First-principles data

trigonal TiSiC2 (#156), P3m1 site ordering, fraction of unlike pairs = 12% by DFT-PBEsol => volumetric mass density 3.577 g/cm³, average nearest-neighbor distance 1.938 angstrom, unit cell dimension a 3.190 angstrom, c-axis length 21.06 angstrom